Calculated properties

compound & symmetry & case & theory & remark & result & experimental value \\
\hline
zinc-blende ZnSe & F-43m & at a pressure of 4 GPa & PBEsol & - & calculated band gap 1.46 eV & ZnSe (F-43m) at ambient pressure: band gap 2.67 eV (300 K, direct) \\
cubic TiHfSi & F-43m & - & r2SCAN & doubtful: the run may have ended in a false, metastable or unconverged electronic or spin state & magnetic moment 0.00 μB per atom & - \\